O_i in a-In-Ga-O (In:Ga = 2:1), charge -1, with O bonded to In at 2.14 Å, In at 2.15 Å, In at 2.25 Å
functional: r²SCAN
remark: a learned potential made the glass
Bader charge of that O: -1.01 e